Calculated properties

unpassivated (110) face of rutile-structured TiO₂, ordered monolayer of the carboxylic acid C8H8O2 (R-COOH → RCOO* + H*, R = benzyl, H* on a surface anion), coverage 3.49 molecules nm⁻², 2 per surface cell by rev-vdW-DF2 (remark: this kind of calculation missed its lab check; sensitive to the slab's thickness) -> monolayer height, measured from the uncoated surface's highest atom to the molecules' highest atom with H omitted 5.4 angstrom
4H-SiC, Ti_{Si}–Cl_{C} pair, 4H polytype, charge -1, spin 1, on the quasi-cubic site of C and the quasi-cubic site of Si, about Cs symmetry, nucleus: C with 4 Si at 1.87 to 1.89 Å, 4.04 Å from the atom with the most spin, mean of 2 alike by PBEsol on HSE06 geometries -> isotropic ¹³C hyperfine coupling constant 11.7 MHz, dipolar part of the ¹³C hyperfine interaction, (A∥ − A_iso)/2 0.45 MHz, integrated spin magnetization in the atom's Voronoi volume 0.013 electrons
(Si, Sn):HfO₂, antipolar orthorhombic Pbca, Si/(all cations) = 6.25%, Sn/(all cations) = 6.25%, 0 GPa, Hf₂₈Si₂Sn₂O₆₄ quasirandom supercell, single configuration by r2SCAN+rVV10 -> mean Bader net atomic charge on silicon 3.27 e, mean Bader net atomic charge on hafnium 2.73 e, mean Bader net atomic charge on tin 2.60 e, mean Bader net atomic charge on oxygen -1.38 e
gaseous Nb(SH)4, name: tetrakis(sulfanyl)niobium by G0W0@ωB97X-D3(BJ)//ωB97X-D3(BJ) (remark: not checked against measurements) -> binding energy of occupied level 13, counted from the highest, with levels of like energy grouped 22.4 eV